| formula | space group | method | result |
|---|---|---|---|
| Ag2BiO3 | Pnn2 | r2SCAN | mass density 8.60 g/cm³; energy above the convex hull of competing phases -3 meV atom⁻¹; cohesive energy 3.40 eV per atom |
| Ca3Pt4Cd8 | Fm-3m | r2SCAN | mass density 9.63 g/cm³; energy above the convex hull of competing phases 8 meV atom⁻¹; cohesive energy 3.07 eV per atom; density of states at the Fermi energy 0.45 per eV per atom |
| Hf5Au3 | P4/mmm, #123 | r2SCAN | mass density 15.35 g/cm³; energy above the convex hull of competing phases 47 meV atom⁻¹; cohesive energy 5.70 eV per atom; density of states at the Fermi energy 0.62 per eV per atom |
| MgZn4O5 | P3m1, #156 | r²SCAN+rVV10 | mass density 5.17 g/cm³; energy above the convex hull of competing phases 26 meV atom⁻¹; cohesive energy 4.17 eV per atom |
| BiMg2O4 | Fd-3m, #227 | r2SCAN | mass density 6.19 g/cm³; energy above the convex hull of competing phases 59 meV atom⁻¹; cohesive energy 4.55 eV per atom; density of states at the Fermi energy 0.05 per eV per atom |
| Ba2ZnAs2 | Ibam, #72 | r²SCAN+rVV10 | mass density 5.39 g/cm³; energy above the convex hull of competing phases -57 meV atom⁻¹; cohesive energy 3.62 eV per atom |
| Nb3Mo7 | P4/mmm, #123 | r2SCAN | mass density 9.69 g/cm³; energy above the convex hull of competing phases -3 meV atom⁻¹; cohesive energy 5.98 eV per atom; density of states at the Fermi energy 0.42 per eV per atom |
| Ruddlesden-Popper Ba2ZrO4 | I4/mmm | r2SCAN | mass density 6.02 g/cm³; energy above the convex hull of competing phases -9 meV atom⁻¹; cohesive energy 6.40 eV per atom |